NbSi<sub>4</sub>C<sub>5</sub> (space group P3m1, no. 156), substitutional iron impurity at the niobium site, 1 out of 7; DFT (PBEsol); electronic DOS in a window of about ±0.4 eV centered on the Fermi energy: 0.190 states/eV per atom; DOS spin polarization near E<sub>F</sub>: -22.26 %; total spin magnetic moment of the cell: 0.367 Bohr magnetons; largest local magnetic moment (spin contribution): 1.723 Bohr magnetons